Computed values

formula & space group & case & functional & remark & isotropic hyperfine coupling constant of ¹⁷⁷Hf [MHz] & axial part (A∥ − A_iso)/2 of the ¹⁷⁷Hf hyperfine tensor [MHz] \\
\hline
monoclinic hafnium(IV) oxide & - & La–H defect pair (La_Hf–H_i), charge +1, spin 1/2, about C1 symmetry, nucleus: Hf with 7 O at 2.02 to 2.28 Å, 3.91 Å from the atom with the most spin & r2SCAN on HSE06 geometries & the isotropic part lacks core polarization & 2.08 & 3.33 \\
ordered Hf0.5Zr0.5O2 & Pc, No. 7 & H–H defect pair (H_i–H_i), polar orthorhombic phase, Hf and Zr in alternate (001) planes, charge -1, spin 1/2, about C1 symmetry, nucleus: Hf with 7 O at 2.06 to 2.24 Å, 6.36 Å from the atom with the most spin, mean of 2 alike & DD-PBE0 on HSE06 geometries & hardly checked against measurements for such a metal; this charge is never the stable one; the isotropic part lacks core polarization & 17.5 & 0.51 \\
HfSiO4 & I41/amd & vacancy of O next to a vacancy of Si, charge -3, spin 1/2, about Cs symmetry, nucleus: Hf with 7 O at 1.98 to 2.37 Å, 3.64 Å from the atom with the most spin & DFT-HSE06 & hardly checked against measurements for such a metal; the orbital term is left out, and may be large; the isotropic part lacks core polarization & 96.0 & 7.38 \\